DFT results

Mn6PtNiN2 [P4/mmm] / DFT (PBEsol) / density of states within about 0.2 eV of the Fermi level 1.228 states/eV per atom
ordered Sn₀.₅Ge₀.₂₅Si₀.₂₅ [No. 25] / DFT-LDA (remark: doubtful) / density of states within about 0.2 eV of the Fermi level 0.064 states/eV per atom
CuO₄Sn₃ [No. 99], under biaxial strain of +1% in the (001) plane / DFT-LDA / density of states within about 0.2 eV of the Fermi level 0.230 states/eV per atom
CoFeLa₂Si₂ [No. 115], under biaxial strain of -1.5% in the (001) plane / DFT-LDA (remark: doubtful: the average over energy may be far from the value at the Fermi level itself, and can even change the other way) / density of states within about 0.2 eV of the Fermi level 0.478 states/eV per atom
B1 InN, under biaxial strain of +1.6% in the (001) plane / RPBE (remark: doubtful) / density of states within about 0.2 eV of the Fermi level 0.033 states/eV per atom
antifluorite Mg₂Pb / DFT (PBE) (remark: doubtful) / density of states within about 0.2 eV of the Fermi level 0.097 states/eV per atom
NbO₆Sr₂Ti [No. 123] / DFT (PBEsol) / density of states within about 0.2 eV of the Fermi level 0.189 states/eV per atom
BrFePRb [No. 9] / revPBE (remark: doubtful) / density of states within about 0.2 eV of the Fermi level 0.730 states/eV per atom
As₂Ba₃Hg₃P [No. 174] / r2SCAN meta-GGA / density of states within about 0.2 eV of the Fermi level 0.382 states/eV per atom
Si4GeSn3 [Cm], -4.5% biaxial strain in the (001) plane, other dimensions held / DFT (PBEsol) / density of states within about 0.2 eV of the Fermi level 0.207 states/eV per atom / energy relative to the unstrained cell 49.88 meV/atom / mean in-plane stress, positive in tension -7.522 GPa
CrCsF₆K [No. 216] / PW91 / density of states within about 0.2 eV of the Fermi level 0.828 states/eV per atom / spin polarisation near the Fermi level 100 % / largest spin moment on one atom 1.845 μB
NbO₆Sr₂Zr [No. 123], initial space group P4/mmm / r2SCAN meta-GGA / density of states within about 0.2 eV of the Fermi level 0.228 states/eV per atom